Calculations on Y2Mn2Ga2B [C2/m] (-1% biaxial strain in the (100) plane) with HISS (remark: doubtful: it relaxed to a cell whose proportions differ from the given one's by over 8%) yield a volume of 16.6 Å^3/atom.
With r2SCAN meta-GGA, we obtain for hexagonal Ti3Sn a volume of 17.9 Å^3/atom.
Calculations on CoPt3 [I4/mmm] with PET-OMat-S (machine-learned potential) yield an elastic stiffness coefficient c44 of 93.39 GPa, a Poisson's ratio from the Hill-averaged bulk and shear moduli of 0.344, a polycrystalline P-wave velocity of 4.130 km s⁻¹, a shear sound speed (polycrystalline) of 2.013 km s⁻¹ and a Debye temperature derived from elastic moduli of 275.2 K.
With DFT (PBEsol), we obtain for ordered Pt2Si0.5Ge0.5 [Pmn2_1, no. 31] a DOS within ~0.4 eV of EF of 0.194 states/eV per atom.
Calculations on Hf2TiTe6 [C2/m] (+2% biaxial strain in the (100) plane, other dimensions held) with rev-vdW-DF2 yield a DOS within ~0.2 eV of EF of 0.342 states/eV per atom, a total energy per atom referenced to zero strain of 3.998 meV atom⁻¹ and a mean biaxial stress (tension positive) of 1.094 GPa.
With WC, we obtain for SnPtO4 [P2/m, no. 10] a Debye temperature derived from elastic moduli of 434.9 K.
With SevenNet-0 (machine-learned potential), we obtain for CaGdSeS [P4mm, no. 99] (remark: not the ground state) a volume of 24.0 Å^3/atom.
With DFT (PBEsol), we obtain for Hg2ZnTe3 [Immm] (remark: without LO-TO splitting) a highest phonon wavenumber at q = 0 (without LO–TO splitting) of 132 cm⁻¹.
With r2SCAN meta-GGA, we obtain for ThZrTiO6 [Cm, no. 8] (+0.8% uniaxial strain along [100]) a total energy per atom referenced to zero strain of 0.456 meV atom⁻¹ and a uniaxial stress (+ tensile, − compressive) of 1.293 GPa.
With DFT (PBEsol), we obtain for Ta3Ti3In2 [I4mm, no. 107] a DOS within ~0.2 eV of EF of 0.792 states/eV per atom, a Hill shear modulus of 65.84 GPa, a VRH Young's modulus of 170.3 GPa, an elastic stiffness coefficient c11 of 250.0 GPa, an elastic stiffness coefficient c12 of 72.13 GPa and an elastic stiffness coefficient c13 of 104.8 GPa.
With HSE06+D3, we obtain for C14H18Cu2Cl4N2 [C2/m, no. 12] a theoretical minimum direct band gap of 1.453 eV.
With r2SCAN meta-GGA, we obtain for YSc4GaN6 [P2/m, no. 10] a volume of 11.7 Å^3/atom.